Crystal & Space group & Theory & Result \\
\hline
KInF4 & Pnma & DFT-r2SCAN & electron density of states mass 0.64 m_e; effective density of conduction states at 300 K 1.3e+19 per cm³; distance to the next conduction band 0.40 eV; hole mass 7.7 m_e; hole density of states mass 11 m_e; effective density of valence states at 300 K 8.8e+20 per cm³ \\
OsNiAcO$_6$ & P312 & r²SCAN+U & electron density of states mass 4.3 m_e; effective density of conduction states at 300 K 2.2e+20 per cm³; distance to the next conduction band of its spin 0.00 eV; hole mass 5.5 m_e; hole density of states mass 7.0 m_e; effective density of valence states at 300 K 4.6e+20 per cm³ \\
Ni$_2$CaO$_4$ & C2/m & r²SCAN+U & electron density of states mass 2.2 m_e; effective density of conduction states at 300 K 8.1e+19 per cm³; distance to the next conduction band of its spin 0.05 eV; distance to the conduction bottom of the other spin 1.48 eV; hole mass 1.7 m_e; hole density of states mass 1.9 m_e \\
SrCe2PN5 & I4/mcm & DFT-r2SCAN & electron density of states mass 8.0 m_e; effective density of conduction states at 300 K 5.7e+20 per cm³; distance to the next conduction band 0.00 eV; hole mass 0.60 m_e; hole density of states mass 0.58 m_e; effective density of valence states at 300 K 1.1e+19 per cm³ \\
C14H18Cl2N2O2 & P-1 & r²SCAN+rVV10 & electron density of states mass 4.2 m_e; effective density of conduction states at 300 K 2.1e+20 per cm³; distance to the next conduction band 0.85 eV; hole mass 4.0 m_e; hole density of states mass 4.0 m_e; effective density of valence states at 300 K 2e+20 per cm³ \\
Sr$_4$GeSi & R$\bar{3}$m & DFT-r2SCAN & electron density of states mass 1.4 m_e; effective density of conduction states at 300 K 4e+19 per cm³; distance to the next conduction band 1.31 eV; hole mass 1.7 m_e; hole density of states mass 5.5 m_e; effective density of valence states at 300 K 3.2e+20 per cm³ \\
K$_3$AcB$_2$O$_6$ & P$\bar{3}$m1 & DFT-r2SCAN & electron density of states mass 0.52 m_e; effective density of conduction states at 300 K 9.5e+18 per cm³; distance to the next conduction band 2.37 eV; hole mass 2.7 m_e; hole density of states mass 3.9 m_e; effective density of valence states at 300 K 1.9e+20 per cm³ \\
Mg$_2$AgCs$_3$Br$_8$ & P$\bar{3}$m1 & r²SCAN+rVV10 & electron density of states mass 0.42 m_e; effective density of conduction states at 300 K 6.7e+18 per cm³; distance to the next conduction band 1.58 eV; hole mass 4.5 m_e; hole density of states mass 9.8 m_e; effective density of valence states at 300 K 7.7e+20 per cm³ \\
Zn$_2$Rb$_3$Cs$_3$O$_5$ & Cm & DFT-r2SCAN & electron density of states mass 0.41 m_e; effective density of conduction states at 300 K 6.6e+18 per cm³; distance to the next conduction band 1.35 eV; hole mass 15 m_e; hole density of states mass 17 m_e; effective density of valence states at 300 K 1.8e+21 per cm³ \\
HfAs$_8$O$_{18}$ & C2/c & DFT-r2SCAN & electron density of states mass 3.2 m_e; effective density of conduction states at 300 K 1.4e+20 per cm³; distance to the next conduction band 0.00 eV; hole mass 2.3 m_e; hole density of states mass 2.3 m_e; effective density of valence states at 300 K 8.5e+19 per cm³ \\
hexagonal TcOF$_4$ & - & r²SCAN+rVV10 & electron density of states mass 22 m_e; effective density of conduction states at 300 K 2.6e+21 per cm³; distance to the next conduction band of its spin 0.00 eV; hole density of states mass 45 m_e; effective density of valence states at 300 K 7.6e+21 per cm³; distance to the next valence band of its spin 0.00 eV \\
TaZrBiO$_6$ & P$\bar{3}$1c & DFT-r2SCAN & electron density of states mass 2.1 m_e; effective density of conduction states at 300 K 7.8e+19 per cm³; distance to the next conduction band 0.23 eV; hole mass 0.59 m_e; hole density of states mass 0.58 m_e; effective density of valence states at 300 K 1.1e+19 per cm³ \\
TlH$_2$Br$_3$ & C2/c & r²SCAN+rVV10 & electron density of states mass 1.0 m_e; effective density of conduction states at 300 K 2.6e+19 per cm³; distance to the next conduction band 0.52 eV; hole mass 2.5 m_e; hole density of states mass 3.2 m_e; effective density of valence states at 300 K 1.4e+20 per cm³ \\
Ba$_3$B$_6$O$_{11}$F$_2$ & P2$_1$ & DFT-r2SCAN & electron density of states mass 0.69 m_e; effective density of conduction states at 300 K 1.4e+19 per cm³; distance to the next conduction band 0.33 eV; hole mass 21 m_e; hole density of states mass 12 m_e; effective density of valence states at 300 K 1.1e+21 per cm³ \\
NaH$_2$AsO$_4$·H$_2$O & P2$_1$2$_1$2$_1$ & DFT-r2SCAN & electron density of states mass 0.52 m_e; effective density of conduction states at 300 K 9.4e+18 per cm³; distance to the next conduction band 1.18 eV; hole mass 22 m_e; hole density of states mass 21 m_e; effective density of valence states at 300 K 2.4e+21 per cm³ \\
VInCsBr$_6$ & P312 & r²SCAN+U+rVV10 & electron density of states mass 0.88 m_e; effective density of conduction states at 300 K 2.1e+19 per cm³; distance to the next conduction band of its spin 0.16 eV; hole mass 20 m_e; hole density of states mass 15 m_e; effective density of valence states at 300 K 1.4e+21 per cm³ \\
EuSn2I6 & R-3m & r²SCAN+rVV10 & electron density of states mass 0.51 m_e; effective density of conduction states at 300 K 9e+18 per cm³; distance to the next conduction band of its spin 0.09 eV; distance to the conduction bottom of the other spin 0.00 eV; hole mass 15 m_e; hole density of states mass 7.3 m_e \\
RuBa$_3$NaO$_6$ & R$\bar{3}$c & DFT-r2SCAN & electron density of states mass 18 m_e; effective density of conduction states at 300 K 1.9e+21 per cm³; distance to the next conduction band of its spin 0.00 eV; hole mass 16 m_e; hole density of states mass 20 m_e; effective density of valence states at 300 K 2.3e+21 per cm³ \\
ZnCeSr$_2$S$_5$ & Cmc2$_1$ & DFT-r2SCAN & electron density of states mass 29 m_e; effective density of conduction states at 300 K 3.9e+21 per cm³; distance to the next conduction band 0.00 eV; hole mass 1.3 m_e; hole density of states mass 1.8 m_e; effective density of valence states at 300 K 6.3e+19 per cm³ \\
CsTlCl2 & R-3m & r²SCAN+rVV10 & electron density of states mass 0.50 m_e; effective density of conduction states at 300 K 9e+18 per cm³; distance to the next conduction band 1.96 eV; hole mass 2.4 m_e; hole density of states mass 7.6 m_e; effective density of valence states at 300 K 5.3e+20 per cm³ \\
NbPa$_3$K$_4$O$_{12}$ & Im$\bar{3}$m & DFT-r2SCAN & electron density of states mass 11 m_e; effective density of conduction states at 300 K 8.9e+20 per cm³; distance to the next conduction band 0.00 eV; hole mass 2.8 m_e; hole density of states mass 9.2 m_e; effective density of valence states at 300 K 7.1e+20 per cm³ \\
MoN2 & P-6m2 & DFT-r2SCAN & electron density of states mass 1.2 m_e; effective density of conduction states at 300 K 3.1e+19 per cm³; distance to the next conduction band 2.36 eV; hole mass 0.44 m_e; hole density of states mass 0.70 m_e; effective density of valence states at 300 K 1.5e+19 per cm³ \\
UAuCsTe$_3$ & Cmcm & r²SCAN+rVV10 & electron density of states mass 3.4 m_e; effective density of conduction states at 300 K 1.6e+20 per cm³; distance to the next conduction band of its spin 0.14 eV; hole mass 4.8 m_e; hole density of states mass 7.1 m_e; effective density of valence states at 300 K 4.8e+20 per cm³ \\
Nd2AlO3N & I4mm & DFT-r2SCAN & electron density of states mass 0.36 m_e; effective density of conduction states at 300 K 5.5e+18 per cm³; distance to the next conduction band 2.59 eV; hole mass 0.68 m_e; hole density of states mass 2.3 m_e; effective density of valence states at 300 K 8.9e+19 per cm³ \\
Rb$_4$As$_2$S$_5$ & Cm & r²SCAN+rVV10 & electron density of states mass 1.8 m_e; effective density of conduction states at 300 K 5.8e+19 per cm³; distance to the next conduction band 0.14 eV; hole mass 4.1 m_e; hole density of states mass 5.1 m_e; effective density of valence states at 300 K 2.9e+20 per cm³ \\
Ga$_2$PbCl$_2$F$_6$ & P$\bar{3}$m1 & r²SCAN+rVV10 & electron density of states mass 0.96 m_e; effective density of conduction states at 300 K 2.4e+19 per cm³; distance to the next conduction band 1.62 eV; hole mass 35 m_e; hole density of states mass 29 m_e; effective density of valence states at 300 K 3.9e+21 per cm³ \\
BiK$_3$O$_3$ & I$\bar{4}$3m & DFT-r2SCAN & electron density of states mass 6.8 m_e; effective density of conduction states at 300 K 4.4e+20 per cm³; distance to the next conduction band 0.00 eV; hole mass 31 m_e; hole density of states mass 30 m_e; effective density of valence states at 300 K 4.2e+21 per cm³ \\
GdLiSe$_2$ & I4$_1$/amd & DFT-r2SCAN & electron density of states mass 1.9 m_e; effective density of conduction states at 300 K 6.4e+19 per cm³; distance to the next conduction band of its spin 0.00 eV; hole mass 0.90 m_e; hole density of states mass 1.2 m_e; effective density of valence states at 300 K 3.4e+19 per cm³ \\
CuNaKBr$_4$ & P$\bar{1}$ & r²SCAN+rVV10 & electron density of states mass 6.6 m_e; effective density of conduction states at 300 K 4.3e+20 per cm³; distance to the next conduction band of its spin 0.01 eV; hole mass 10 m_e; hole density of states mass 7.6 m_e; effective density of valence states at 300 K 5.3e+20 per cm³ \\
C21H19P & P1 & r²SCAN+rVV10 & electron density of states mass 4.2 m_e; effective density of conduction states at 300 K 2.2e+20 per cm³; distance to the next conduction band 0.51 eV; hole mass 3.1 m_e; hole density of states mass 5.3 m_e; effective density of valence states at 300 K 3e+20 per cm³ \\
C$_{12}$H$_8$Cl$_2$N$_2$O$_2$Os & Pc & r²SCAN+rVV10 & electron density of states mass 8.8 m_e; effective density of conduction states at 300 K 6.6e+20 per cm³; distance to the next conduction band 0.00 eV; hole mass 11 m_e; hole density of states mass 9.4 m_e; effective density of valence states at 300 K 7.2e+20 per cm³ \\
Na$_2$RbBS$_3$ & Pmmn & r²SCAN+rVV10 & electron density of states mass 3.2 m_e; effective density of conduction states at 300 K 1.5e+20 per cm³; distance to the next conduction band 0.00 eV; hole mass 1.2 m_e; hole density of states mass 1.6 m_e; effective density of valence states at 300 K 5.1e+19 per cm³ \\